According to PBEsol, Fe substituting for Co in CoNiSi4 (space group P4/mmm) (1 in 4) has a substitution energy of 0.35 eV.
According to AM05, a sheet of In$_5$GaTe$_6$ has an electron effective mass of 0.15 m_e.
According to PBE, the (010) CoNiGeSi surface (space group Pmn2$_1$, no. 31) (t$_{film}$ = 5.3 Å) has a work function of 4.55 eV.
At the SevenNet-0 (machine-learned potential) level, CaBaHfZrO$_6$ (space group Pm, no. 6) (remark: doubtful: the cell and its end members may not have kept one structure) shows an energy of mixing from CaBaHf2O6 and CaBaZr2O6 in the Amm2 structure of 0.449 meV/atom.
According to MEAM (force field), the (11-20) surface of CoCu (space group P-6m2) (12.3 Å film) has a surface energy of 1.69 J/m2.
At the PBE+D3(BJ) level, the (100) rutile GeO$_2$ surface (space group P4$_2$/mnm, no. 136) (t$_{film}$ = 8.9 Å) (remark: doubtful: it includes the strain energy of another functional's geometry) shows a surface energy of 1.18 J/m2.
According to MACE-MPA-0 (machine-learned potential), MgZnSi$_2$O$_6$ (space group R3, no. 146) has a bulk modulus of 161 GPa.
According to PBE, a neutral Fe vacancy in LaFe4P12 (space group Im-3) (34-atom cell, from the pure elements) has a formation energy of 3.90 eV.